Computed values

crystal & space group & case & method & remark & result \\
\hline
Hf-doped Zn2SnO4 (P4122), 6.25% Hf_Zn, 1.5×10²¹ cm⁻³ & - & r2SCAN cell dimensions of the dopant-free crystal, periodic neutral dopants on 6-coordinate sites with O ligands, local point group 2, spin-orbit effects excluded & TASK on r2SCAN geometries & the same calculation in HSE06 missed its lab check; another form is close in energy, and other methods may prefer it & calculated Δ(EC − EV) on doping for the host-like band edges -0.073 eV \\
clean InAs(110) surface & - & Mo atom (in ClMoO2; bonded to 2 O and Cl, and to As of the surface) of the adsorbed product of the step MoO2Cl2 → MoO2Cl* + Cl*, areal coverage of 0.64 per square nanometer & HSE06 ΔSCF on r2SCAN+rVV10 geometries & not checked against measurements; the product may have lower forms; less sure, as electrons probably drifted into a level that the hole pulls down; less sure for a transition metal in a compound & Mo 3d5/2 binding energy shift with respect to Mo bound to 2 O and 2 Cl atoms in gaseous MoO2Cl2 -3.98 eV \\
α-Al2O3 & R-3c & mercury replacing aluminum, μ_tot(q = +2) = 1 μB, μ_tot(q = +1) = 2 μB & DFT-r2SCAN & one charge would lose its carrier to a band; such barriers missed their lab check, and real ones can be far lower & classical hole capture barrier at charge +1 from the configuration coordinate diagram 0.23 eV \\
α-quartz SiO2 & - & zirconium replacing silicon neighboring a silicon-site vacancy, μ_tot(q = 0) = 0 μB, μ_tot(q = -1) = 1 μB & DD-r2SCAN & a lower electronic state was found; one vibration describes it poorly; such values missed their lab check & dimensionless Huang–Rhys coupling constant S for the defect relaxing in charge state 0 from its charge -1 geometry 76; effective phonon energy at charge 0, 0/-1 configuration coordinate 42 meV; dimensionless Huang–Rhys coupling constant S for the defect relaxing in charge state -1 from its charge 0 geometry 220; effective phonon energy at charge -1, 0/-1 configuration coordinate 26 meV \\